DFT results

formula, space group, system, functional, remark, result
Cu₇Ge, "Fm3̄m, #225", "Sn_Ge defect, 1-in-4 replacement", r2SCAN+SOC, doubtful, DOS within ~0.4 eV of E_F 0.291 states/eV per atom
NbSn4S6Se4, P3m1, -, OFR2, -, DOS within ~0.4 eV of E_F 0.176 states/eV per atom
TiS, "P6̄m2, #187", -, optB88-vdW, -, DOS within ~0.4 eV of E_F 0.371 states/eV per atom
Pt₅In₃, "Pbam, #55", -, r2SCAN, -, DOS within ~0.4 eV of E_F 0.307 states/eV per atom; VRH shear modulus G 43.89 GPa; E_VRH 121.9 GPa; VRH Poisson's ratio 0.389; v_L (polycrystal) 3.856 km/s; aggregate shear-wave velocity V_S 1.645 km/s
Nb6WRh, I4/mmm, "Ni substituting for Rh, 1 in 4", r2SCAN, -, DOS within ~0.4 eV of E_F 0.788 states/eV per atom
PdNi2Se2, C2/m, "neutral Pd vacancy (site 1 of 3), 40-atom cell", MS-B86bl, -, DOS within ~0.4 eV of E_F 0.746 states/eV per atom
V₂CSi, "P6₃/mmc, #194", "neutral v_Si defect, calculated in a cell of 32 atoms", TM, -, DOS within ~0.4 eV of E_F 0.578 states/eV per atom
WCu4, Pm, -, BEEF-vdW, -, DOS within ~0.4 eV of E_F 0.581 states/eV per atom
Zn₃GeSb₄, "I4̄2m, #121", "neutral Cᵢ defect, calculated in a cell of 32 atoms", HSE12, -, DOS within ~0.4 eV of E_F 0.267 states/eV per atom
PtAg₄, "R3̄m, #166", "Cd_Ag defect (next to 12 Ag), 1-in-28 replacement", PBEsol, -, DOS within ~0.4 eV of E_F 0.334 states/eV per atom
La₄GeAsS₂, "P2/m, #10", "neutral Ge_As defect, calculated in a cell of 32 atoms", LDA, -, DOS within ~0.4 eV of E_F 0.283 states/eV per atom
MnSnSe4, C2/m, "neutral Se vacancy (next to 2 Mn and 1 Sn), 36-atom cell", BEEF-vdW, -, DOS within ~0.4 eV of E_F 0.283 states/eV per atom; spin polarization ratio near the Fermi energy 17.23 %; total magnetization of the cell 18.64 Bohr magnetons; maximum atom-resolved spin moment 3.490 Bohr magnetons
Mn5Si3-type Ti₅Si₃, -, "Re_Si defect, 1-in-12 replacement", HSE06, -, DOS within ~0.4 eV of E_F 0.480 states/eV per atom
BaPtGaSn2, I4mm, "Sb substituting for Sn, 5% Sb", PBEsol, -, DOS within ~0.4 eV of E_F 0.365 states/eV per atom
CoAl₅, "P3m1, #156", "neutral Nᵢ defect, calculated in a cell of 48 atoms", r2SCAN, -, DOS within ~0.4 eV of E_F 0.390 states/eV per atom; spin polarization ratio near the Fermi energy -19.16 %; total magnetization of the cell 6.821 Bohr magnetons; maximum atom-resolved spin moment 1.140 Bohr magnetons
Mn₂Ge, "P6₃/mmc, #194", "As_Ge defect, 16.7% As doping", r2SCAN, -, DOS within ~0.4 eV of E_F 0.533 states/eV per atom; spin polarization ratio near the Fermi energy -16.55 %; total magnetization of the cell 38.78 Bohr magnetons; maximum atom-resolved spin moment 3.483 Bohr magnetons
Fe₃Co₂Ga₃, "R3m, #160", "neutral V_Co defect (8-fold site), calculated in a cell of 48 atoms", PBEsol, -, DOS within ~0.4 eV of E_F 0.934 states/eV per atom; spin polarization ratio near the Fermi energy -2.51 %; total magnetization of the cell 2.251 Bohr magnetons; maximum atom-resolved spin moment 2.593 Bohr magnetons
YZnIn₂, "P4/mmm, #123", -, r2SCAN, -, DOS within ~0.4 eV of E_F 0.336 states/eV per atom
TiNb₂Ge₆, "C222, #21", -, LDA, -, DOS within ~0.4 eV of E_F 0.337 states/eV per atom
Ru₂PdNiGe₄, "Pm, #6", -, r2SCAN, -, DOS within ~0.4 eV of E_F 0.347 states/eV per atom
Ti₄C₃O, "Cmmm, #65", -, r2SCAN+SOC, -, DOS within ~0.4 eV of E_F 0.311 states/eV per atom
Ti₆V₆Mn₂Cu, "Fmmm, #69", -, HSE06, -, DOS within ~0.4 eV of E_F 0.823 states/eV per atom
RuCu₃O₆, "R3̄, #148", "Mn_Ru defect (site 1 of 2), 1-in-4 replacement", r2SCAN, "doubtful: the average over energy may be far from the value at the Fermi level itself, and can even change the other way", DOS within ~0.4 eV of E_F 0.394 states/eV per atom
Ta₂WVS₈, "Pmm2, #25", -, v2-sregTM, -, DOS within ~0.4 eV of E_F 0.382 states/eV per atom; spin polarization ratio near the Fermi energy -12.35 %; maximum atom-resolved spin moment 1.170 Bohr magnetons
CsTe₂O₆, "Fd3̄m, #227", -, r2SCAN, -, DOS within ~0.4 eV of E_F 0.056 states/eV per atom
LaPtGaN, P4/nmm, "neutral Ga-on-La antisite, 32-atom cell", HSE06, -, DOS within ~0.4 eV of E_F 0.258 states/eV per atom
Ti₄Co₃, "P6₃/m, #176", -, PBEsol, -, DOS within ~0.4 eV of E_F 0.696 states/eV per atom
L12 TaCo₃, -, "W_Ta defect, 12.5% W doping", r2SCAN+SOC, -, DOS within ~0.4 eV of E_F 0.787 states/eV per atom
Ag₁₆SiGe, "C2/m, #12", -, r2SCAN, doubtful, DOS within ~0.4 eV of E_F 0.251 states/eV per atom
Hf₄NiAl, "I422, #97", "neutral Hf_Ni defect, calculated in a cell of 24 atoms", TASK, -, DOS within ~0.4 eV of E_F 0.831 states/eV per atom
Rh₃Co₅, "P2/m, #10", -, PBEsol, -, DOS within ~0.4 eV of E_F 1.401 states/eV per atom; spin polarization ratio near the Fermi energy -26.25 %; maximum atom-resolved spin moment 1.795 Bohr magnetons
Sc₆SbAs₃S₂, "P1̄, #2", "Ga_Sc defect (next to 3 As, 2 S and 1 Sb), 1-in-18 replacement", HISS, -, DOS within ~0.4 eV of E_F 0.229 states/eV per atom